Computed values

At the PBEsol + Landauer transport level, Ag at the Σ9 (221)[1-10] symmetric tilt grain boundary in bcc Mo (substituting for Mo, 1.12 solute atoms per nm²) (remark: the same calculation in r2SCAN missed its lab check on pure metals' clean boundaries; may not be converged) shows a specific resistance added to the clean boundary's of -0.002 fΩ m², a specific resistance of 0.844 fΩ m², a mean electron reflection probability of 51.1 % and a Landauer conductance per area of 0.6056 ×10¹⁵ S/m².